Simulation summary

We ran r²SCAN+rVV10 on the etch step (*Si)GeH2F → *SiF + GeH2(g) (GeH2 leaving) on Si(111) with a monolayer of H (one on each outermost Si atom) (1.15 nm² supercell) (remark: the saddle covers only part of the step) and found that its Si-F distance at the transition state (a bond that the reaction forms) is 1.82 Å, its scissile Ge–F bond length in the transition structure is 2.04 Å and its scissile Ge–Si bond length in the transition structure is 2.66 Å.